Computed values

| Crystal | Symmetry | Case | Theory | Remark | Result |
|---|---|---|---|---|---|
| layer of NH2 adsorbates on the mixed Sc–Si termination of ScSi(010) (axis convention c < a < b) | - | 1.16 nm² cell | r2SCAN+rVV10//rev-vdW-DF2 | not checked against measurements; the surface itself rearranges; may be far too high, as forms that rebuild the surface were set aside | adlayer formation energy per adsorbate at 12.0/nm², with gaseous NH3 and H2 as reference states -0.77 eV; adlayer formation energy per adsorbate at 12.9/nm², with gaseous NH3 and H2 as reference states -0.69 eV; adlayer formation energy per adsorbate at 13.8/nm², with gaseous NH3 and H2 as reference states -0.60 eV |
| gas-phase ion-pair formation e⁻ + Ti(NMe2)2 → Ti(NMe2)⁺ + NMe2⁻ + e⁻ | - | - | r2SCAN-D4//ωB97X-D3(BJ) | not checked against measurements | thermodynamic threshold energy at 0 K 8.94 eV |
| one Sn atom on free-standing monolayer 1H-WSe2 with one Se vacancy in the upper face | - | where it lands from above, in a periodic sheet of 80 atoms | HSE06+rVV10 on r2SCAN+rVV10 geometries | - | highest occupied eigenvalue aligned to the electrostatic vacuum potential on the atom's side -5.35 eV; bottom empty electronic level, measured from the vacuum level on the side where the atom sits -4.39 eV |
| beta-Si3N4 | P63/m | C on Si's site next to Ge on Si's site, charge 0, atom: Ge with 4 N at 1.82 to 1.85 Å, part of the defect | HSE06 ΔSCF on r2SCAN geometries | such values missed their lab check | Ge 2p BE shift referenced to the germanium-on-silicon defect with charge 0 0.05 eV |
| AbA BcB-stacked Janus bilayer WSSe (Se-W-S/S-W-Se) | - | sites lettered from the bottom, anions in capitals, doped by two symmetric gates, carriers at 300 K, atoms held fixed, steps are vacuum above minus below, each extrapolated to the plane midway between the outermost atoms | r2SCAN+rVV10 | this method missed its lab check | electrostatic potential jump at a sheet electron density of 3×10¹³ cm⁻² -15.9 mV |
| aluminum antimonide | - | point defect B_Al, neutral | r²SCAN | - | B self-force constant (same in all directions) 8.1 eV/Å² |
| gaseous MoO2Cl(NEt2) | - | name: chloro(diethylamido)dioxomolybdenum | ωB97X-D3(BJ) | - | zero point energy (ZPE) 4.047 eV |
| hydroxylated m-ZrO2(-111) with 4.5 bridging OH/nm² | - | reaction O-H* + Ru(tmm)(CO)3 → O-Ru(CO)3(tmm·H)* (Ru(tmm)(CO)3 = tricarbonyl(trimethylenemethane)ruthenium) at a full inhibitor layer of acetylacetone (enol) (bound by Hacac + OH* → C5H7O2* + H2O; 3.0 per nm²), 1.33 nm² cell, gas at 10 Pa | transition-state theory on ωB97M-V//r2SCAN+rVV10 | not checked against measurements; from a constrained structure, not a true saddle; with estimated vibrations | k_B T² d ln k/dT for the reaction from the adsorbed state at 250 °C 3.61 eV; base-10 logarithm of the unimolecular rate constant from the adsorbed state in s⁻¹ at 250 °C -21.5; decadic logarithm of the reaction probability per incident molecule at 250 °C -35.1 |
| pristine Co(0001) | - | band of the Co-S stretch of S bonded to C and three Co (mixed with the motion of the slab's own bonds; one mode per cell) at the reacting site after the step EtSH → SEt* + H* (EtSH dissociates at a bond to H), 0.8 nm² cell | r2SCAN+rVV10 | not checked against measurements; the product may have lower forms | infrared intensity per cell for polarization perpendicular to the surface 0.0 km/mol |
| Ru(C2H5)(CO)2* fragmentation step giving Ru(C2H5)(CO)* + CO* on an Ru(0001) slab | - | - | harmonic transition-state theory on r2SCAN+rVV10//rev-vdW-DF2 | the same calculation in rev-vdW-DF2 missed its lab check on barriers | log10 of the forward rate constant in s⁻¹ at 200 °C 11.3; log10 of the forward rate constant in s⁻¹ at 300 °C 11.5; log10 of the forward rate constant in s⁻¹ at 400 °C 11.6; log10 of the reverse rate constant in s⁻¹ at 300 °C, per site at unit coverages 10.0 |
| rutile (titania) | - | point defect F_O, charge 0, spin 1/2, about Cs symmetry, nucleus: O with 3 Ti at 1.88 to 1.98 Å, 1.98 Å from the atom with the most spin | HSE | - | ¹⁷O A-tensor eigenvalue of smallest magnitude -0.24 MHz; ¹⁷O principal hyperfine coupling constant (middle by magnitude) 9.91 MHz; largest-magnitude principal value of the ¹⁷O hyperfine tensor 11.8 MHz; core-polarization contribution to the ¹⁷O isotropic hyperfine coupling constant -1.08 MHz |
| the gas-phase dissociative electron attachment e⁻ + Rh(EtCp)(C2H4)2 → Rh(EtCp)(C2H4)⁻ + C2H4 | - | - | B2GP-PLYP-D3(BJ)//ωB97X-D3(BJ) | not checked against measurements | thermodynamic threshold energy at 0 K 0.96 eV |